Calculated properties

According to TASK, a near-interface hydrogen interstitial in SiO2/4H-SiC(11-20) (4H-SiC side of interface 1, 1.5 Å deep, C_1Si_1 in the +1 state, Si_2 in the -1 state) (remark: one site in one model; shallow levels aren't counted) has an equilibrium charge state for E_F = E_VBM of 4H-SiC of 1 e and a stable charge q for a Fermi energy at the 4H-SiC conduction-band edge of -1 e.